Within HSE06, AuBr3K (100) (space group C2/m, no. 12) (slab thickness = 10.8 Å) is found to have an E_vac − E_CBM of 4.94 eV.
Neutral antisite silver on the palladium sublattice in Ag4CaPd2 (space group I4/mmm, no. 139) (28-atom supercell) was studied in r2SCAN, where its mean radial displacement of the defect's first coordination shell (positive outward) equals 0.019 angstrom and its largest displacement magnitude among host-lattice atoms equals 0.024 angstrom.
Within LDA, lead substituting for indium (site 2 of 2) in ordered In0.75Al0.25As (space group R-3m, no. 166) (1 of 12 replaced) is found to have an average DOS within approximately ±0.4 eV of the Fermi level of 0.489 states/eV per atom.
Within optPBE-vdW, PtSe6Ta2 (space group C2/m, no. 12) is found to have an average DOS within approximately ±0.4 eV of the Fermi level of 0.179 states/eV per atom.
Within r2SCAN+SOC, Hf3Zn2 (space group P4/mmm, no. 123) (remark: doubtful: it includes the strain energy of another functional's geometry) is found to have a formation enthalpy of -0.18 eV/atom.
Within r2SCAN+D3(BJ), a nanosheet of Al2Br3P3Si2 (space group P31m, no. 157) (3L) (remark: doubtful) is found to have an E_vac − E_CBM of 4.06 eV.
Within LDA, a (110)-cut slab of AlCo2Ir (approx. thickness 7 Å, Ag instead of the outermost Al) is found to have an average DOS within approximately ±0.2 eV of the Fermi level of 1.405 states/eV per atom, a DOS spin polarization near EF of -22.88 % and a max. atomic spin moment ms of 1.051 μB.
Within PBEsol, ordered Cd0.8Zn0.2S0.6Se0.4 (010) (space group Cm, no. 8) (slab thickness = 4.1 Å) is found to have an E_vac − E_CBM of 3.78 eV.
AuPt5 (110) (space group P4/mmm, no. 123) (slab thickness = 5.9 Å) was studied in r2SCAN+SOC (remark: doubtful: it includes the strain energy of another functional's geometry), where its E_surf equals 1.91 J m⁻².
Ge4Mo2Si2W (space group Fmm2, no. 42) was studied in r2SCAN, where its average DOS within approximately ±0.4 eV of the Fermi level equals 0.163 states/eV per atom.
Gold substituting for mercury in ordered Cd0.5Hg0.5Se0.25Te0.75 (space group Pmm2, no. 25) (1 of 8 replaced) was studied in HSE06 (remark: doubtful: it includes the strain energy of another functional's geometry), where its substitutional energy equals 1.09 eV.
Ru2CoAl3 (space group I4/mmm) was studied in PBEsol, where its incompressibility equals 209 GPa.
Within DD-RSH-CAM, α-RbN3 (space group I4/mcm) is found to have a calculated largest energy gap near the Fermi level of 7.760 eV and a calculated ε(lowest unoccupied) − ε(highest occupied) of 7.760 eV.
Within vdW-DF3-opt2, the (010) surface of Ag3Cu4 (space group Cm) (6.9 Å film) (remark: doubtful: it includes the strain energy of another functional's geometry) is found to have an E_surf of 1.44 J m⁻².
CrW8 (space group I4/mmm, no. 139) was studied in PET-OMat-S (machine-learned potential) (remark: without LO-TO splitting), where its top zone-centre optical mode equals 253 1/cm.
Within HSE06, Nb2NiGe2 (space group C2/m) is found to have a calculated band-gap energy of 0.00 eV.